Formula & Symmetry & Theory & Formation enthalpy [eV atom⁻¹] \\
\hline
Co$_{4}$NiGa & P$\bar{6}$ & DFT (r2SCAN) & -0.03 \\
FeAlRh2O6 & P-6m2 & r²SCAN+U & -1.73 \\